First-principles data

| formula | case | theory | remark | result |
|---|---|---|---|---|
| 4H-carborundum | Co_Si defect, 4H polytype, charge -1, spin 2, on the hexagonal site of Si, about Cs symmetry, nucleus: Co with 4 C at 1.98 to 2.00 Å, part of the defect and with the most spin | PBEsol on HSE06 geometries | the ground state is unsure; not a gapped ground state in this method | local spin population from Voronoi analysis 2.442 electrons |
| aqueous [ZnCl(OH)(H2O)2] | tetrahedral, singlet | B3LYP-D4/C-PCM with 12 explicit outer waters | - | ⟨d(Zn–Cl)⟩ 2.286 Å; d_avg(Zn–OH) 1.936 Å; mean Zn–O(water) bond distance 2.032 Å; H-bond count with outer waters (solute as donor) 4; number of hydrogen bonds donated to the solute by outer-shell water molecules 3 |